1. reaction Rh(C2H4)2(Cp)* → Rh(C2H4)2* + (Cp)* on Rh(211) precovered with 1.7 (Cp) per nm², simulation cell of 1.78 nm² in the surface plane: optB88-vdW//rev-vdW-DF2 (remark: the same calculation in rev-vdW-DF2 missed its lab check on clean surfaces' barriers; the layer rearranges into a higher form than its reference, and a lower one may exist; an adsorbate's ring lies on the surface, and has nearly left its metal; an adsorbed state may be short-lived; the saddle has no imaginary mode on a rigid slab; the search may have missed a lower arrangement of the layer; the saddle is mainly another motion than the bond's breaking) activation barrier from the adsorbed reactant 0.13 eV
2. the reaction Mo(C6H6)2* → Mo(cyclo[CCHCHCHCHCH])(C6H6)* + H* on Mo(321) precovered with 10.8 O per nm², 1.67 nm² cell: RPBE//rev-vdW-DF2 (remark: includes a transfer of charge that depends on the cell, and is probably overstated; an adsorbed state may be short-lived; it may split as it lands) activation barrier from the adsorbed reactant 1.22 eV
3. reaction CHCHCHCC* → CHCHCH* + C2* on Al/Cu-terminated η2-CuAl(001) (axes b < c < a): RPBE//rev-vdW-DF2 (remark: the surface itself rearranges) activation barrier from the adsorbed reactant 0.97 eV
4. bond-breaking step that turns adsorbed CHOH into adsorbed HCO plus hydrogen adatom on Al/Ru-terminated RuAl(110): r2SCAN+rVV10//rev-vdW-DF2 (remark: the same calculation in rev-vdW-DF2 missed its lab check; the slab's lower magnetic state isn't used; further bonds break past the saddle) activation barrier from the adsorbed reactant 0.83 eV
5. dissociation of adsorbed SiCl2SiCl3 into adsorbed SiCl3 and SiCl2 on Ni/Si-terminated NiSi(010) (lattice parameters b < a < c): r2SCAN+rVV10//rev-vdW-DF2 (remark: the same calculation in rev-vdW-DF2 missed its lab check; the saddle has no imaginary mode on a rigid slab) activation barrier from the adsorbed reactant 0.41 eV
6. dissociation of adsorbed N2H4 into 2 adsorbed NH2 on Ir(211) at a F precoverage of 12.8 nm⁻², simulation cell of 1.09 nm² in the surface plane: optB88-vdW//rev-vdW-DF2 (remark: the same calculation in rev-vdW-DF2 missed its lab check on clean surfaces' barriers; the layer rearranges into a higher form than its reference, and a lower one may exist) activation barrier from the adsorbed reactant 1.44 eV, reverse activation barrier from the separately adsorbed products 1.43 eV, energy of the transition state less that on the clean surface, both relative to the gas -0.28 eV
7. surface reaction SiH3Cl* → SiH2Cl* + H* over IrSi(011), Si-terminated, axes b < a < c, with a preadsorbed Cl density of 8.9 per nm², simulation cell of 1.57 nm² in the surface plane: rev-vdW-DF2 (remark: this method missed its lab check on clean surfaces' barriers; the saddle has no imaginary mode on a rigid slab; DFT didn't follow the whole path) activation barrier from the adsorbed reactant 0.49 eV, energy of the transition state less that on the clean surface, both relative to the gas 0.63 eV
8. elementary step BH2N(C(CH3)(NCH3))(CH3)* → BH2* + Me-amd* on the (10-15) surface of ruthenium, Me-amd: N,N'-dimethylacetamidinate: rev-vdW-DF2 (remark: this method missed its lab check; a lower, chelated state may have been missed) activation barrier from the adsorbed reactant 0.81 eV
9. the reaction Ni(dmap)2* → Ni(dmap)* + dmap* on Al-terminated NiAl(100), dmap: 1-dimethylamino-2-propoxide: optB88-vdW//rev-vdW-DF2 (remark: the same calculation in rev-vdW-DF2 missed its lab check; a bond is so stretched that an adsorbate may be little more than its pieces) activation barrier from the adsorbed reactant 0.17 eV
10. ligand dissociation Al(acac)(CH3)2* → Al(acac)(CH3)* + CH3* on the Ni(111) surface, acac: acetylacetonate: optB88-vdW//rev-vdW-DF2 (remark: the same calculation in rev-vdW-DF2 missed its lab check; a pose with a barely broken bond is lower; DFT didn't follow the whole path) activation barrier from the adsorbed reactant 0.21 eV
11. the reaction CH3CH(CH3)CH3* → CH3CH(CH2)CH3* + H* on Al-terminated Ni2Al3(10-11): optB88-vdW//rev-vdW-DF2 (remark: the same calculation in rev-vdW-DF2 missed its lab check) activation barrier from the adsorbed reactant 1.24 eV, energy of the transition state relative to the gas-phase reactant 0.77 eV
12. the reaction Pt(CH2CHCH2)* → Pt* + CH2CHCH2* on Pt(111): optB88-vdW//rev-vdW-DF2 (remark: the same calculation in rev-vdW-DF2 missed its lab check) activation barrier from the adsorbed reactant 0.77 eV
13. adsorbed Co(CO)3(NO) splitting into adsorbed Co(CO)2(NO) and adsorbed CO on the Si-terminated (111) facet of CoSi2, precovered with 5.4 CH3 nm⁻², simulation cell of 1.12 nm² in the surface plane: r2SCAN+rVV10//rev-vdW-DF2 (remark: the same calculation in rev-vdW-DF2 missed its lab check on clean surfaces' barriers; the surface itself rearranges) activation barrier from the adsorbed reactant 0.84 eV
14. the reaction TaI5* → TaI4* + I* on Si-terminated TaSi2(10-12) precovered with 7.9 Cl per nm², 1.53 nm² cell: optB88-vdW//rev-vdW-DF2 (remark: the same calculation in rev-vdW-DF2 missed its lab check on clean surfaces' barriers; the surface itself rearranges; the layer rearranges into a lower form than its reference; an adsorbed state may be short-lived; counts from the reactant's rearranged layer; the top may be too high, as its layer is in a higher form than the reactant's; may include a further rebuilding of the surface; only an estimate, as no saddle converged) activation barrier from the adsorbed reactant 0.84 eV
15. Si2H6* → SiH3SiH2* + H* on NbSi2(10-12), Si-terminated, 3.9 N(CH3)2 nm⁻² precoverage, simulation cell of 1.53 nm² in the surface plane: rev-vdW-DF2 (remark: this method missed its lab check on clean surfaces' barriers; the layer rearranges into a higher form than its reference, and a lower one may exist; an adsorbed state may be short-lived) activation barrier from the adsorbed reactant 0.02 eV
16. SiHCl3* → SiHCl2* + Cl* over Si-terminated tetragonal WSi2(112) in the presence of 9.6 CO per nm², simulation cell of 1.24 nm² in the surface plane: optB88-vdW//rev-vdW-DF2 (remark: the same calculation in rev-vdW-DF2 missed its lab check on clean surfaces' barriers; the surface itself rearranges; the layer rearranges into a lower form than its reference; the layer has a lower arrangement that the search missed; counts from the reactant's rearranged layer; the top may be too high, as its layer is in a higher form than the reactant's; the search may have missed a lower arrangement of the layer; may include a further rebuilding of the surface; the layer is metastable) activation barrier from the adsorbed reactant 1.10 eV
17. reaction HfH(cyclo[CCHCHCHCH])(Cp)* → Hf(cyclo[CCHCHCHCH])(Cp)* + H* on Hf/N-terminated HfN(100): RPBE//rev-vdW-DF2 activation barrier from the adsorbed reactant 1.20 eV
18. SiCl4* → SiCl3* + Cl* on NiSi2(111), Si-terminated, 1.7 PF3 nm⁻² precoverage, simulation cell of 1.15 nm² in the surface plane: rev-vdW-DF2 (remark: this method missed its lab check on clean surfaces' barriers; only an estimate, as no saddle converged) activation barrier from the adsorbed reactant 0.47 eV, energy of the transition state less that on the clean surface, both relative to the gas -0.20 eV
19. elementary step CF3C(O)CC(CF3)O* → CF2C(O)CC(CF3)O* + F* on the Al/Cu-terminated θ-CuAl2(101) surface: r2SCAN+rVV10//rev-vdW-DF2 (remark: the same calculation in rev-vdW-DF2 missed its lab check) activation barrier from the adsorbed reactant 0.26 eV
20. formation of Mo(PF3)2* and P* from MoP(PF3)2* on the Mo/N-terminated β-Mo2N(001) slab: rev-vdW-DF2 (remark: this method missed its lab check; the saddle has no imaginary mode on a rigid slab) activation barrier from the adsorbed reactant 0.11 eV
21. splitting of adsorbed CH3CH2C into adsorbed CH3CHC and one hydrogen adatom on the silicon-terminated (210) face of HfSi (axis lengths b < c < a): r2SCAN+rVV10//rev-vdW-DF2 (remark: the same calculation in rev-vdW-DF2 missed its lab check) activation barrier from the adsorbed reactant 0.59 eV
22. reaction Si3H8* → SiH3SiH2* + SiH3* on Si-terminated C54-TiSi2(111) precovered with 10.3 CH3 per nm², simulation cell of 1.36 nm² in the surface plane: rev-vdW-DF2 (remark: this method missed its lab check on clean surfaces' barriers; the surface itself rearranges; it may split as it lands; the layer has a lower arrangement that the search missed; may include a further rebuilding of the surface; only an estimate, as no saddle converged) activation barrier from the adsorbed reactant 3.00 eV
23. loss of one Cl atom from adsorbed SiBrCl to the surface, forming SiBr* and Cl*, on Si-terminated Mo5Si3(110): RPBE//rev-vdW-DF2 activation barrier from the adsorbed reactant 0.85 eV
24. the reaction cyclo[C(CH2)CCCHCH]* → cyclo[C(CH)CCCHCH]* + H* on Al-terminated D023-ZrAl3(110): rev-vdW-DF2 (remark: this method missed its lab check) activation barrier from the adsorbed reactant 1.34 eV
25. Si3H8(ads) → SiH3SiHSiH3(ads) + H(ads) on Ni-terminated δ-Ni2Si(100) (axes b < a < c), Cl-precovered at 5.7 nm⁻², simulation cell of 1.05 nm² in the surface plane: optB88-vdW//rev-vdW-DF2 (remark: the same calculation in rev-vdW-DF2 missed its lab check on clean surfaces' barriers; an adsorbed state may be short-lived; it may split as it lands) activation barrier from the adsorbed reactant 0.41 eV
26. bond-breaking step that turns adsorbed SiF2I2 into adsorbed SiF2I plus iodine adatom on Si/Ti-terminated Ti5Si3(0001): r2SCAN+rVV10//rev-vdW-DF2 (remark: the same calculation in rev-vdW-DF2 missed its lab check; run without spin, with rev-vdW-DF2's change with spin added; the program warned about an electronic state; an adsorbate has partly split; it probably has a faster way to split) activation barrier from the adsorbed reactant 0.16 eV
27. reaction Si2H6* → 2 SiH3* on Ru/Si-terminated CsCl-type RuSi(110) precovered with 6.2 CO per nm², simulation cell of 0.97 nm² in the surface plane: optB88-vdW//rev-vdW-DF2 (remark: the same calculation in rev-vdW-DF2 missed its lab check on clean surfaces' barriers; an adsorbate has partly split; an adsorbed state may be short-lived; it may split as it lands) activation barrier from the adsorbed reactant 0.59 eV
28. reaction SiH2SiH2* → 2 SiH2* on Sc/Si-terminated ScSi(010) (axes c < a < b): optB88-vdW//rev-vdW-DF2 (remark: the same calculation in rev-vdW-DF2 missed its lab check) activation barrier from the adsorbed reactant 0.78 eV